Calculated properties

| Formula | Space group | Case | experiment | Theory | Remark | Result |
|---|---|---|---|---|---|---|
| Co3Pd2Si5 | P4/mmm | on the lattice of Co3Ni2Si5 | - | r²SCAN | - | mean NN distance 2.380 angstrom; ⟨d⟩ from the Pd site to its 8 NNs 2.541 angstrom |
| NaLiZnS2 | P3m1 | ε_biax = +0.75% in the (0001) plane | - | BLYP+D3 | - | hole effective mass (harmonic mean over directions) 0.757 m_e; E_strained − E_unstrained 0.834 meV atom⁻¹; average in-plane stress (σ_xx + σ_yy)/2 (tensile > 0) 0.911 GPa |
| YGe3 | I4/mmm | - | - | r²SCAN | - | atomic volume 20 Å³/atom |
| LiVSe2 | P-3m1 | at 4 GPa | - | LDA+SOC | - | magnetic moment 0.4 μB per atom |
| Mg4ZnSeTe4 | Cm | ε_biax = +0.75% in the (001) plane | - | LDA | doubtful | hole effective mass (harmonic mean over directions) 0.400 m_e |
| V5W3Pd4 | Imm2 | - | - | r²SCAN | - | calculated bandgap energy 0.0 eV |
| Tl2SnF2Cl4 | C2/m | ε_biax = +2% in the (001) plane | - | vdW-DF-cx | - | hole effective mass (harmonic mean over directions) 0.755 m_e |
| scandium monoselenide | P6_3/mmc | using the ScTe cell parameters | - | r2SCAN+rVV10 | - | elastic constant C33 72.13 GPa; elastic constant C44 30.33 GPa; Poisson's ratio from the Hill-averaged bulk and shear moduli 0.154; longitudinal wave velocity of the polycrystalline aggregate 3.982 km s⁻¹; transverse acoustic velocity v_T in polycrystalline form 2.547 km s⁻¹; Debye temperature from elastic constants 283.2 K |
| RhCo4NiGa2 | R-3m | - | - | PBEsol+DMFT | - | long-time d-shell moment in the paramagnet (maximum over sites) 0.971 μB; highest instantaneous on-site magnetic moment of the d electrons 1.621 μB; mass enhancement factor 2.609 |
| Hf2Ti2IrCu | P4/mmm | ε_biax = -3.6% in the (001) plane | - | r²SCAN | - | average DOS within approximately ±0.2 eV of the Fermi level 0.493 states/eV per atom; E_strained − E_unstrained 31.18 meV atom⁻¹; average in-plane stress (σ_xx + σ_yy)/2 (tensile > 0) -8.345 GPa |
| high quartz (silicon dioxide) | - | uniaxially strained by +1.6% along [0001] | unstrained SiO2 (amorphous, fused silica): band gap = 9.0 eV (298 K) | HSE06@PBE | - | calculated bandgap energy 7.5 eV |
| layered hexagonal MgMoN2 | - | uniaxially strained by -0.5% along [11-20] | - | r²SCAN | - | hole effective mass (harmonic mean over directions) 0.421 m_e; E_strained − E_unstrained 0.432 meV atom⁻¹; σ (uniaxial, tension positive) -2.611 GPa |
| Ca2NiAu3Ga4 | P-4m2 | ε_biax = +1.2% in the (100) plane | - | HISS | doubtful | E_strained − E_unstrained 1.692 meV atom⁻¹ |
| In3GaP3Sb | Cm | uniaxially strained by -1.5% along [010] | - | r²SCAN | - | atomic volume 26 Å³/atom |
| Al4ZrGeS10 | Amm2 | - | - | SevenNet-0 (machine-learned potential) | without LO-TO splitting | maximum zone-center phonon frequency (no LO-TO splitting) 422 cm^-1 |
| Pt2Si3 | P6_3/mmc | - | - | r²SCAN | - | reflectivity at 589 nm 43.52 %; refractive index at 589 nm 2.693; k (589 nm) 2.331; k (193 nm) 1.876 |
| SrPt4Sn | F-43m | using the SrAu4Sn cell parameters | - | HSE06 | - | calculated bandgap energy 0.0 eV |
| TiVO4 | I4_1md | uniaxially strained by -1% along [100] | - | r²SCAN | doubtful: the cells may differ in a second way, such as a distortion that only some of them made, so their differences needn't come from the stated change | shortest center-to-vertex distance in the V coordination polyhedron 1.890 angstrom |
| Sc4AsSe3 | Cmmm | uniaxially strained by -1.5% along [010] | - | r²SCAN | - | unit-cell parameter a 7.781 angstrom; cell length b 10.80 angstrom; unit-cell edge length c 3.871 angstrom; mass density 5.019 g cm⁻³; mean NN distance 2.676 angstrom; shortest center-to-vertex distance in the Se coordination polyhedron 2.702 angstrom |
| AuSb3O6 | P2/m | - | - | PBEsol | - | Sb-site bond distance averaged over the first neighbor shell 2.384 angstrom |
| V3NiN | Pm-3m | - | - | MACE-MPA-0 (machine-learned potential) | - | longitudinal wave velocity of the polycrystalline aggregate 7.414 km s⁻¹; transverse acoustic velocity v_T in polycrystalline form 3.784 km s⁻¹; Debye temperature from elastic constants 557.5 K |
| Rb2Al2As2O | C2/m | - | - | MACE-MPA-0 (machine-learned potential) | - | lowest q = 0 optical phonon frequency ν_opt (minus sign if imaginary) 56.35 cm^-1 |
| MgCd2ZnTe4 | R3m | R3m-ordered, unlike-pair fraction 20% | - | PET-OMat-S (machine-learned potential) | - | atomic volume 34 Å³/atom |
| NaSr2Pb2B3N6 | Fmmm | - | - | AM05 | - | electron effective mass 0.50 m_e |
| Mn6GaSn | P4/mmm | - | - | PBEsol | not the ground state; doubtful | bulk elastic modulus 141 GPa |
| CrFe2Al | P4/mmm | - | - | HSE06 | - | atomic volume 11 Å³/atom |
| NbPt3Se6Te2 | P3m1 | - | - | rev-vdW-DF2 | - | formation energy from the elements -0.4 eV per atom |
| C10H24As2O4 | C2/m | - | - | HLE16 | - | hole effective mass (harmonic mean over directions) 1.859 m_e |
| InAs7O12 | P1 | - | - | HSE06+D3(BJ) | doubtful: it includes the strain energy of another functional's geometry | formation energy from the elements -1.1 eV per atom |
| diarsenic trisulfide | Pnma | using the Sb2S3 cell parameters | unstrained As2S3 (phase not stated): band gap = 2.44 eV | PBE0 | - | calculated bandgap energy 2.1 eV |
| Ir3CuAl6 | P3m1 | -2% biaxial strain in the (0001) plane | - | r²SCAN | - | average DOS within approximately ±0.2 eV of the Fermi level 0.343 states/eV per atom; average in-plane stress (σ_xx + σ_yy)/2 (tensile > 0) -6.440 GPa |
| Cd5ZnSe4Te2 | P3m1 | - | - | Stillinger-Weber (force field) | - | atomic volume 29 Å³/atom |